Simulation summary

tetragonal Sr2Pd5AuGa2 [#99] by r²SCAN -> volume per atom 20.1 Å^3/atom